{"compound": "Mg-doped wurtzite ZnO with Mg on 75% of cation sites", "system": "stress-free, one quasi-random Mg36Zn12O48 cell, uniform polarization reversal through the layered hexagonal structure", "method": "r2SCAN+rVV10", "remark": "not checked against measurements", "E_reversed − E_initial (dopants fixed in place) [meV per formula unit]": -0.1}